Computed values

According to r2SCAN, wurtz-stannite Li₂CdSiS₄ has a high-frequency dielectric constant of 4.35, a lowest Γ-point optical vibrational wavenumber of 52 cm-1, a highest Γ-point phonon frequency including LO–TO splitting of 565 cm-1 and an average frequency of the IR-active modes of 154 cm-1.
According to HSE06, CsTaB₂O₆ (Cm, No. 8) has a formation energy from the elements of -2.68 eV per atom.
At the r2SCAN+rVV10 level, Sn₃Te₂Br₂ (R3̄m, No. 166) shows an electron density-of-states effective mass of 0.33 m0, a lightest principal electron mass of 0.18 m0, an electron effective mass in the heaviest direction of 1.99 m0, a vertical energy gap from the conduction band edge to the next band up of 0.46 eV, a valence-band DOS effective mass of 0.45 m0 and a hole effective mass in the lightest direction of 0.32 m0.
At the r2SCAN+rVV10 level, NaIrS2 (P-3m1) shows an average volume per atom of 17.7 Å^3/atom.
According to r2SCAN, Rh₅Zn₂In₃₃Ga₄ (P4, No. 75) (wavelength: 633, thickness: 10) has an average C_abs/V of a small sphere in water (λ = 400–700 nm) of 10.3 μm² per μm³, an average C_abs/V of a small sphere in water (λ = 700–1350 nm) of 2.7 μm² per μm³ and an average interband ε2 from 800 to 2500 nm of 76.7.
At the r2SCAN level, Pb₃Br₄Cl₁₀ (C2/m, No. 12) shows a high-frequency dielectric constant of 4.64.
According to HSE06, NiCr₂S₄ (C2/m, No. 12) has a calculated band gap of 1.06 eV.
According to r2SCAN, Zr₂Nb₅Zn (R3̄m, No. 166) has a total magnetic moment per atom of 0.00 μB/atom.